{"formula": "trigonal GeO8Si2Sn", "sg": "P3m1", "xc": "DFT (PBE)", "formation energy [eV per atom]": -2.05}
{"formula": "MoSe2", "case": "isolated sheet", "xc": "DFT (PBEsol)", "remark": "without LO-TO splitting", "highest zone-center phonon [cm⁻¹]": 355}
{"formula": "tetragonal LiNiO2", "sg": "P4/mmm", "xc": "CHGNet 0.3.0 (machine-learned potential)", "lowest optical phonon at the zone centre (negative if imaginary) [cm⁻¹]": -65.17}
{"formula": "K4AgAuBi2", "sg": "C2/m", "case": "+1% biaxial strain in the (100) plane", "xc": "r2SCAN meta-GGA", "hole mass (harmonic mean over directions) [m_e]": 1.233, "energy relative to the unstrained cell [meV/atom]": 0.517, "mean in-plane stress, positive in tension [GPa]": 0.238}
{"formula": "rhombohedral Al2GaInP4", "sg": "R3m", "case": "biaxial ε∥ = +1.5%, (10-10) plane", "xc": "DFT (PBEsol)", "volume [Å³ per atom]": 22.0}
{"formula": "Cu2WS4", "sg": "P-42m", "xc": "PBE+D3(BJ)", "lowest optical phonon at the zone centre (negative if imaginary) [cm⁻¹]": 90.89, "mean electronic relative permittivity": 6.412}
{"formula": "trigonal AlGaNP", "sg": "P3m1", "xc": "DFT (PBEsol)", "remark": "without LO-TO splitting", "highest zone-center phonon [cm⁻¹]": 664}
{"formula": "monoclinic Ga3InSe4", "sg": "Cm", "case": "biaxial ε∥ = +0.8%, (100) plane", "xc": "HSE06@PBE", "computed smallest direct gap [eV]": 1.206}
{"formula": "trigonal AuCuSn2", "sg": "P-3m1", "xc": "revPBE+D3(BJ)", "density of states within about 0.2 eV of the Fermi level [states/eV per atom]": 0.319, "mean Fermi velocity [10⁵ m/s]": 11.32}
{"formula": "hexagonal MoS2Te2W", "sg": "P-6m2", "case": "external pressure of 6 GPa", "xc": "rVV10", "lowest optical phonon at the zone centre (negative if imaginary) [cm⁻¹]": 36.90}
{"formula": "orthorhombic Ba2O6TiZr", "sg": "Pmm2", "case": "external pressure of 6 GPa", "xc": "DFT (PBE)", "remark": "doubtful", "hole mass (harmonic mean over directions) [m_e]": 1.248}
{"formula": "Hf3TiS8", "sg": "P-3m1", "xc": "r2SCAN+rVV10", "volume [Å³ per atom]": 21.6}
{"formula": "anatase HfO2", "case": "biaxial ε∥ = -3%, (001) plane", "xc": "DFT (PBE)", "strain normal to the (001) plane [%]": 4.034}
{"formula": "orthorhombic O6Si2Ti", "sg": "C222", "xc": "HSE06 hybrid DFT", "computed smallest direct gap [eV]": 5.955}
{"formula": "TiTaGe2Si2", "sg": "F222", "xc": "r2SCAN meta-GGA", "volume [Å³ per atom]": 15.1}
{"formula": "orthorhombic Ba3HfO9Ti2", "sg": "Amm2", "xc": "DFT (PBEsol)", "formation energy [eV per atom]": -3.34}
{"formula": "monoclinic Ge5N8Si", "sg": "Pm", "xc": "HSEsol", "computed smallest direct gap [eV]": 4.065}
{"formula": "monoclinic CdIn2Sb4Sn", "sg": "Cm", "case": "biaxial ε∥ = -0.75%, (001) plane", "xc": "r2SCAN meta-GGA", "remark": "doubtful", "density of states within about 0.2 eV of the Fermi level [states/eV per atom]": 0.021}
{"formula": "trigonal MoReTe4", "sg": "P-3m1", "xc": "rev-vdW-DF2", "remark": "doubtful", "density of states within about 0.4 eV of the Fermi level [states/eV per atom]": 0.510, "spin polarisation near the Fermi level [%]": 11.22}
{"formula": "trigonal SSeSnZn", "sg": "P3m1", "xc": "DFT (PBEsol)", "hole mass (harmonic mean over directions) [m_e]": 0.287, "shear modulus (Hill average) [GPa]": 15.19, "Young's modulus (Hill average) [GPa]": 37.86, "elastic constant C11 [GPa]": 86.24, "elastic constant C12 [GPa]": 27.38}
{"formula": "tetragonal Mg3O4Zn", "sg": "P4/mmm", "case": "-3.6% axial strain in the [001] direction", "xc": "HSE06@PBE", "computed band gap [eV]": 4.61}
{"formula": "monoclinic AlAs2Ga2Sb", "sg": "Cm", "case": "-2.25% axial strain in the [001] direction", "xc": "DFT (PBE)", "computed band gap [eV]": 0.44}
{"formula": "orthorhombic BP", "sg": "Fmm2", "xc": "DFT-LDA", "lowest optical phonon at the zone centre (negative if imaginary) [cm⁻¹]": 280.8}
{"formula": "Ge2N2O", "sg": "Cmc21", "case": "+2.4% biaxial strain in the (100) plane, other dimensions held", "xc": "MACE-MPA-0 (machine-learned potential)", "energy relative to the unstrained cell [meV/atom]": 9.777, "mean in-plane stress, positive in tension [GPa]": 4.454}